According to r2SCAN meta-GGA, β-cristobalite SiO2 (I-42d) (+3.6% shear strain between [110] and [001]) has an average distance from each atom to its closest neighbor of 1.612 Å, a minimum first-shell distance around O of 1.612 Å and a longest O bond length in the first coordination shell of 1.614 Å.
According to r2SCAN meta-GGA, tetragonal SnGaMn (I4mm, No. 107) (+1.5% biaxial strain in the (001) plane, other dimensions held) has an average distance from each atom to its closest neighbor of 2.865 Å, a minimum first-shell distance around Ga of 2.860 Å and a longest Ga bond length in the first coordination shell of 2.989 Å.
At the HSE06 hybrid DFT level, orthorhombic ordered Sr2Si0.5Ge0.5O4 (F222, No. 22) (+1.5% shear strain between [100] and [001]) shows an average distance from each atom to its closest neighbor of 1.924 Å, a minimum first-shell distance around O of 1.647 Å and a longest O bond length in the first coordination shell of 1.759 Å.
According to r2SCAN meta-GGA, cubic AlZnHgSc (F-43m, No. 216) (on the lattice of ScAgZnAl) has an average distance from each atom to its closest neighbor of 2.800 Å and a mean distance between the mercury site and the 8 closest atoms of 2.800 Å.
According to DFT (PBEsol), GaBi (P4/nmm) (on the lattice of InBi) has an average distance from each atom to its closest neighbor of 3.018 Å and a mean distance between the gallium site and the 12 closest atoms of 3.479 Å.
At the HSE06 hybrid DFT level, 4H-carborundum (+3% shear strain between [0001] and [1-100]) shows an average distance from each atom to its closest neighbor of 1.874 Å, a minimum first-shell distance around C of 1.871 Å and a longest C bond length in the first coordination shell of 1.894 Å.
According to HSE06 hybrid DFT, tetragonal BiIr2Ti2Sb (P-4m2, No. 115) (on the lattice of Hf2Ir2BiSb) has an average distance from each atom to its closest neighbor of 2.736 Å and a mean distance between the titanium site and the 4 closest atoms of 2.746 Å.
At the HSE06 hybrid DFT level, In2Al2P3As (P-4m2) (+3% uniaxial strain along [110], other dimensions held) shows an average distance from each atom to its closest neighbor of 2.485 Å, a minimum first-shell distance around Al of 2.425 Å and a longest Al bond length in the first coordination shell of 2.434 Å.
According to r2SCAN meta-GGA, tetragonal Cu2MgCa3 (P4/mmm, No. 123) (+1% biaxial strain in the (100) plane, other dimensions held) has an average distance from each atom to its closest neighbor of 3.147 Å, a minimum first-shell distance around Ca of 3.061 Å and a longest Ca bond length in the first coordination shell of 3.101 Å.
According to DFT (PBEsol), rhombohedral Nb3C2 (R3m, No. 160) (on the lattice of Zr3C2) has an average distance from each atom to its closest neighbor of 2.225 Å and an avg. 1NN shell distance (Nb site) of 2.287 Å.
At the r2SCAN meta-GGA level, tetragonal Sc2CuAuTe4 (I-42m, No. 121) (on the lattice of AuCuIn2Te4) shows an average distance from each atom to its closest neighbor of 2.673 Å and a mean distance between the scandium site and the 4 closest atoms of 2.805 Å.
According to r2SCAN meta-GGA, Pd3FeZn2 (P4/mmm) (on the lattice of Pd3FeCu2) has an average distance from each atom to its closest neighbor of 2.595 Å and a mean distance between the zinc site and the 14 closest atoms of 2.767 Å.
At the r2SCAN meta-GGA level, Sr2In2O5 (I-42m) (on the lattice of Ba2In2O5) shows an average distance from each atom to its closest neighbor of 2.182 Å and a mean distance between the strontium site and the 6 closest atoms of 2.693 Å.
At the r2SCAN meta-GGA level, Hf2CCd (R3m) (on the lattice of Hf2CSn) shows an average distance from each atom to its closest neighbor of 2.466 Å and a mean distance between the cadmium site and the 13 closest atoms of 3.242 Å.
At the r2SCAN meta-GGA level, ScYO3 (R-3) (on the lattice of ScInO3) shows an average distance from each atom to its closest neighbor of 2.062 Å and a mean distance between the yttrium site and the 6 closest atoms of 2.241 Å.
At the DFT (PBEsol) level, monoclinic ordered SnS0.2Se0.2Te0.6 (Cm, No. 8) (on the lattice of Ge5SSeTe3) shows an average distance from each atom to its closest neighbor of 2.847 Å and an avg. 1NN shell distance (Sn site) of 2.891 Å.
At the r2SCAN meta-GGA level, ZrAlN2 (I41/amd) (on the lattice of NbAlN2) shows an average distance from each atom to its closest neighbor of 1.983 Å and a mean distance between the zirconium site and the 6 closest atoms of 2.194 Å.
At the r2SCAN meta-GGA level, Zn4Sb2IBr (I-4) (on the lattice of Zn4As2IBr) shows an average distance from each atom to its closest neighbor of 2.529 Å and a mean distance between the antimony site and the 4 closest atoms of 2.490 Å.
According to r2SCAN meta-GGA, PtB (I41/amd) (on the lattice of NiB) has an average distance from each atom to its closest neighbor of 1.918 Å and a mean distance between the platinum site and the 7 closest atoms of 2.155 Å.
At the r2SCAN+D3(BJ) level, trigonal Pt2ZrS2Se4 (P3m1, No. 156) (+3% shear strain between [11-20] and [1-100]) shows an average distance from each atom to its closest neighbor of 2.507 Å, a minimum first-shell distance around S of 2.415 Å and a longest S bond length in the first coordination shell of 2.569 Å.
According to HSE06 hybrid DFT, tetragonal Al2CuAuSe4 (I-4, No. 82) (+3.38% shear strain between [100] and [001]) has an average distance from each atom to its closest neighbor of 2.427 Å, a minimum first-shell distance around Au of 2.570 Å and a longest Au bond length in the first coordination shell of 2.663 Å.
At the r2SCAN meta-GGA level, trigonal AgLaRb2I6 (P-3m1, No. 164) (on the lattice of Cs2LaAgI6) shows an average distance from each atom to its closest neighbor of 3.291 Å and a mean distance between the rubidium site and the 12 closest atoms of 4.320 Å.
At the r2SCAN meta-GGA level, tetragonal Ru3Sc2Ta (P4/mmm, No. 123) (on the lattice of TaTi2Ru3) shows an average distance from each atom to its closest neighbor of 2.652 Å and a mean distance between the scandium site and the 14 closest atoms of 2.866 Å.
According to DFT (PBEsol), monoclinic SnPbMg2Se4 (P2/m, No. 10) (on the lattice of Mg2PbSnS4) has an average distance from each atom to its closest neighbor of 2.703 Å and a mean distance between the selenium site and the 6 closest atoms of 2.773 Å.
According to r2SCAN meta-GGA, cubic AgRb2AsF6 (Fm-3m, No. 225) (on the lattice of Rb2NaAsF6) has an average distance from each atom to its closest neighbor of 2.252 Å and a mean distance between the silver site and the 6 closest atoms of 2.297 Å.
At the r2SCAN+D3(BJ) level, rhombohedral ordered In0.75Ga0.25Se (R3m, No. 160) (+1.6% uniaxial strain along [11-20], other dimensions held) shows an average distance from each atom to its closest neighbor of 2.602 Å, a minimum first-shell distance around Ga of 2.522 Å and a longest Ga bond length in the first coordination shell of 2.619 Å.
According to r2SCAN meta-GGA, ZnIn4As4S (R3m) (on the lattice of ZnIn4P4S) has an average distance from each atom to its closest neighbor of 2.489 Å and a mean distance between the arsenic site and the 4 closest atoms of 2.538 Å.
According to r2SCAN meta-GGA, BaMg3S4 (P63/mmc) (on the lattice of BaMg3Se4) has an average distance from each atom to its closest neighbor of 2.831 Å and an avg. 1NN shell distance (S site) of 2.790 Å.
According to HSE06 hybrid DFT, rhombohedral ordered Mg0.2Zn0.8Se0.4Te0.6 (R3m, No. 160) (+2% uniaxial strain along [1-100], other dimensions held) has an average distance from each atom to its closest neighbor of 2.582 Å, a minimum first-shell distance around Mg of 2.724 Å and a longest Mg bond length in the first coordination shell of 2.807 Å.
According to HSE06 hybrid DFT, rhombohedral disodium diselenide (NaSe) (R3m, No. 160) (on the lattice of NaS) has an average distance from each atom to its closest neighbor of 2.629 Å and an avg. 1NN shell distance (Se site) of 2.420 Å.
At the r2SCAN meta-GGA level, orthorhombic PtPdSi2 (Pmc2_1, No. 26) (on the lattice of CoPtSi2) shows an average distance from each atom to its closest neighbor of 2.365 Å and a mean distance between the palladium site and the 10 closest atoms of 2.557 Å.
At the r2SCAN meta-GGA level, Hf3TaC2N2 (P4/mmm) (on the lattice of Hf3ZrC2N2) shows an average distance from each atom to its closest neighbor of 2.279 Å and a mean distance between the tantalum site and the 6 closest atoms of 2.295 Å.